Calculations on PtCr2O6 [Pnnm] with r2SCAN+U yield an average frequency weighted by the Pt partial VDOS of 203 cm⁻¹, an average frequency weighted by the Cr partial VDOS of 308 cm⁻¹ and an average frequency weighted by the O partial VDOS of 482 cm⁻¹. Calculations on CaGeS2 [Pmc21] with r²SCAN yield an average frequency weighted by the Ca partial VDOS of 163 cm⁻¹, an average frequency weighted by the Ge partial VDOS of 142 cm⁻¹ and an average frequency weighted by the S partial VDOS of 216 cm⁻¹. With r²SCAN, we obtain for hexagonal gadolinium indate an average frequency weighted by the Gd partial VDOS of 136 cm⁻¹, an average frequency weighted by the In partial VDOS of 178 cm⁻¹ and an average frequency weighted by the O partial VDOS of 405 cm⁻¹. Calculations on K2SiS3 (potassium metathiosilicate) [C2/m] with r2SCAN+rVV10 yield an average frequency weighted by the K partial VDOS of 107 cm⁻¹, an average frequency weighted by the Si partial VDOS of 390 cm⁻¹ and an average frequency weighted by the S partial VDOS of 224 cm⁻¹. Calculations on TlCoPaS3 [Cmcm] with r²SCAN yield an average frequency weighted by the Tl partial VDOS of 36 cm⁻¹, an average frequency weighted by the Co partial VDOS of 158 cm⁻¹, an average frequency weighted by the Pa partial VDOS of 99 cm⁻¹ and an average frequency weighted by the S partial VDOS of 230 cm⁻¹. With r²SCAN, we obtain for Ga3O3(PO4) [R3m] an average frequency weighted by the Ga partial VDOS of 244 cm⁻¹, an average frequency weighted by the P partial VDOS of 659 cm⁻¹ and an average frequency weighted by the O partial VDOS of 515 cm⁻¹. With r2SCAN+rVV10, we obtain for In2S (indium(I) sulfide) [P31m] an average phonon frequency of 100 cm⁻¹, a Debye temperature from the first moment of the phonon density of states of 192 K, a largest gap in the vibrational density of states (VDOS) of 0 cm⁻¹, a zero-point energy of 18.6 meV per atom and a specific heat capacity at constant volume c_V (T = 298 K) of 0.279 J/(g K). Calculations on NdS2 (neodymium disulfide) [P21/c] with r²SCAN yield an average frequency weighted by the Nd partial VDOS of 111 cm⁻¹ and an average frequency weighted by the S partial VDOS of 233 cm⁻¹.